Simulation summary

ZnCu2Pd3 in P-3m1, trigonal
functional: r²SCAN
reflectivity for light of wavelength 450 nm: 55 %
reflectivity for light of wavelength 550 nm: 62 %
reflectivity for light of wavelength 633 nm: 65 %
reflectivity for light of wavelength 650 nm: 65 %

CoP2O7 in P-1
functional: r2SCAN+U
44 component of the elastic stiffness tensor in Voigt notation: 80.1 GPa
55 component of the elastic stiffness tensor in Voigt notation: 69.3 GPa
66 component of the elastic stiffness tensor in Voigt notation: 43.7 GPa
14 component of the elastic stiffness tensor in Voigt notation: 13.1 GPa
15 component of the elastic stiffness tensor in Voigt notation: 16.1 GPa
16 component of the elastic stiffness tensor in Voigt notation: -17.7 GPa

NiRh2Ir in P4mm
functional: r²SCAN
abs. cross section per particle volume (small sphere in water, 400–700 nm): 7.7 μm²/μm³
abs. cross section per particle volume (small sphere in water, 700–1350 nm): 1.6 μm²/μm³

Sn2Cu5Mn in P4/mmm, tetragonal
functional: r²SCAN
Drude plasma frequency: 6.10 eV
rms band velocity at the Fermi level: 8.64 ×10⁵ m/s
ρλ: 12.4 ×10⁻¹⁶ Ω m²
smallest intraband plasma frequency: 5.78 eV
largest intraband plasma frequency: 6.26 eV
product of resistivity and electron mean free path along the most favourable axis: 11.6 ×10⁻¹⁶ Ω m²

Sn2Mg6Sr in P4/mmm, tetragonal
functional: r²SCAN
minimum Mg–Sn interatomic distance: 2.90 Å
smallest magnesium–magnesium separation d_min: 3.18 Å
minimum Sr–Sn interatomic distance: 3.60 Å

Y(CH3ON)2(HCO2)3 in C2, monoclinic
functional: r²SCAN
ΔH_f: -1.1 eV per atom

NpPbK2Cl8 in P2/m, monoclinic
functional: r2SCAN+U
minimum Np–Cl interatomic distance: 2.60 Å
minimum Pb–Cl interatomic distance: 2.76 Å
minimum K–Cl interatomic distance: 2.99 Å

Sr9Ni7O21 in R-3c
functional: r2SCAN+U
mean Bader atomic volume of strontium: 15.9 Å³
mean Bader atomic volume of nickel: 7.8 Å³
mean Bader atomic volume of oxygen: 12.7 Å³

Ca3SbN in Pm-3m, cubic
functional: GW (G0W0@r2SCAN)
calculated electronic band gap: 1.5 eV

C8H9CuF8N4Sb in P4/nmm, tetragonal
functional: r2SCAN+rVV10
C 2p electron count per atom (filled states): 2.4
C 2p-band center vs. VBM (occupied states): -5.51 eV
N 2p electron count per atom (filled states): 3.2
N 2p-band center vs. VBM (occupied states): -5.25 eV
H 1s electron count per atom (filled states): 0.6
H 1s-band center vs. VBM (occupied states): -6.47 eV

Al9NiEu in P63/mmc, hexagonal
functional: r²SCAN
net magnetization: 0.0 μB per atom

Tl2TaCl6 in C2/m
functional: HSE06
calculated electronic band gap: 1.3 eV

PdRhHf2 in C2/m, monoclinic
functional: r²SCAN
avg. Im ε_inter for λ from 800 to 2500 nm: 36

UMo13P9 in P-6m2
functional: r²SCAN
U-projected spin moment magnitude from a calculation with spin-orbit coupling: 1.74 μ_B
total m_s (with SOC): 1.68 μB per formula unit

C12H12FeO6 in P21/c, monoclinic
functional: r2SCAN+rVV10
mean Bader atomic volume of iron: 9.0 Å³
mean Bader atomic volume of hydrogen: 5.1 Å³
mean Bader atomic volume of carbon: 10.2 Å³
mean Bader atomic volume of oxygen: 15.0 Å³

NbFeCa2O6 in P21/c, monoclinic
functional: r2SCAN+U
conduction-band effective mass along b: 2.2 m0
electron effective mass at 21° from the normal to the bc plane: 3.3 m0
[10−1]-direction electron mass: 19 m0